Calculated properties

When 3-atom Bi cluster on clean W2N(001) in the tetragonal β-Mo2N structure type (most stable flat-lying geometry) is calculated with PBEsol (remark: the surface is metastable, as it has a lower form), the shortest Bi-Bi distance in the cluster is 3.56 Å, the nearest-neighbor distance to a surface N atom is 2.66 Å, the cluster net charge from Bader analysis is -0.27 e, the μ_spin(cluster), Hirshfeld is 0.0 Bohr magnetons and the energy to detach the cluster from the support with its shape held frozen (positive if bound) is 10.25 eV. We ran r2SCAN+rVV10 on adsorbed Bi cluster of size n = 6 on Ru(0001) (most stable structure that is 3D or stands on the surface) (remark: the program warned about an electronic state) and found that its shortest Bi-Bi distance in the cluster is 2.81 Å, its nearest-neighbor distance to a surface Ru atom is 2.64 Å, its cluster net charge from Bader analysis is 0.77 e, its μ_spin(cluster), Hirshfeld is 0.0 Bohr magnetons and its energy to detach the cluster from the support with its shape held frozen (positive if bound) is 10.46 eV. When Bi_3 cluster on the bare (0001) surface of θ-TaN with Ta as the outermost layer (most stable flat-lying geometry) is calculated with PBEsol, the shortest Bi-Bi distance in the cluster is 3.38 Å, the nearest-neighbor distance to a surface Ta atom is 2.87 Å, the cluster net charge from Bader analysis is -0.88 e, the μ_spin(cluster), Hirshfeld is 0.0 Bohr magnetons and the energy to detach the cluster from the support with its shape held frozen (positive if bound) is 11.65 eV.